{"compound": "intermetallic RhNiAl2", "space_group": "No. 123", "system": "[001] axis strained uniaxially by +2.4%", "method": "PW91", "calculated band gap Eg [eV]": 0.00}
{"compound": "BaI2", "space_group": "P-3m1", "method": "GLLB-SC", "calculated band gap Eg [eV]": 6.06}